Q: What does DFT-r2SCAN give for CaAl2Bi2 (P63/mmc)?
A: The ΔH_f is -0.33 eV per atom.

Task: estimate the DFT-r2SCAN result for Sc3CoRh2Pt6 (C2/m).
Answer: density of states within about 0.4 eV of the Fermi energy 0.639 states/eV per atom, spin polarization P close to the Fermi level -9.77 % and maximum local spin moment 2.164 μ_B

Task: estimate the DFT-HSE06 result for Li2CdSiS2Se2 (C2, no. 5).
Answer: ΔH_f -1.02 eV per atom

Q: What does DFT-r2SCAN give for Sr4Hf3O10 (I4/mmm, no. 139) (biaxially strained by +1% in the (110) plane)?
A: The electron effective mass is 0.51 m0.

Q: What does DFT-PBEsol give for Sn3GeSi10 (R3m, no. 160)?
A: The ΔH_f is 0.11 eV per atom.

Task: estimate the DFT-r2SCAN result for Pd3Co7 (C2/m).
Answer: cell volume per atom 12.3 Å3/atom

Q: What does DFT-PBEsol give for MnTeS2 (R-3m) (+2% biaxial strain in the (0001) plane)?
A: The magnetic moment per atom is 0.53 Bohr magnetons per atom.

Q: What does DFT-r2SCAN give for LiTaO2 (P3m1) (P3m1 order with 25% unlike pairs)?
A: The cell volume per atom is 9.6 Å3/atom.

Task: estimate the DFT-r2SCAN result for PdAl2F5 (P4/mmm) (on the lattice of PdTl2F5).
Answer: ⟨d_NN⟩ 2.239 Å and average Al-site bond length (10 nearest neighbors) 2.993 Å

Task: estimate the DFT-HSE06 result for Fe6Ga2N (Fm-3m) (remark: doubtful).
Answer: ΔH_f -0.02 eV per atom

Q: What does DFT-r2SCAN give for NiSn (C2/m, no. 12)?
A: The density ρ is 8.998 g/cm3, the ⟨d_NN⟩ is 2.568 Å, the cell length a is 12.66 Å, the cell length b is 4.100 Å, the c-axis lattice parameter is 5.168 Å and the conventional unit cell angle β is 102.4 degrees.

Q: What does CHGNet 0.3.0 (machine-learned potential) give for LaCuGe (P-6m2, no. 187)?
A: The cell volume per atom is 22.2 Å3/atom.

Q: What does GFN1-xTB (tight binding) give for Pb3SnSe3Te (Amm2, no. 38) (remark: without LO-TO splitting)?
A: The ω_max(Γ) is 184 cm^-1.

Task: estimate the DFT-PBEsol result for Fe8Si (I4/mmm, no. 139) (spin-polarized, FM).
Answer: cell volume per atom 10.1 Å3/atom

Task: estimate the DFT-PBEsol result for Ag4CuAl5 (P4/mmm, no. 123) (with the lattice vectors of Rh4CuAl5).
Answer: density of states within about 0.2 eV of the Fermi energy 0.314 states/eV per atom

Task: estimate the DFT-r2SCAN result for BaSrHgGe (F-43m) (on the lattice of BaSrHgSn).
Answer: calculated band-gap energy 0.19 eV